Task: estimate the vdW-DF2 result for Al<sub>Si</sub> in strontium calcium orthosilicate (SrCaSiO<sub>4</sub>) (P2<sub>1</sub>/m, #11) (sublattice concentration 1/4).
Answer: net spin moment of the cell 1 μB and largest spin moment on one atom 0.602 μB

Q: What does BEEF-vdW give for the (100) Cu<sub>7</sub>GaSi<sub>2</sub> surface (I4/mmm, #139) (7.9 Å slab)?
A: The work function is 4.8 eV.